Formula & Symmetry & Method & Formation energy from the elements [eV/atom] \\
\hline
KTaSiS5 & P-1 & r2SCAN meta-GGA & -1.13 \\